According to r2SCAN+rVV10, TaCl5 adsorbed on TiN(111), with a full layer of O in the places of the next N (coverage 1.08 per nm², intact) (remark: an idealized termination) has a closest nonbonded contact between adsorbate Ta and surface O of 3.42 Å and a largest change in tantalum-chlorine bond length on adsorption of 0.041 Å.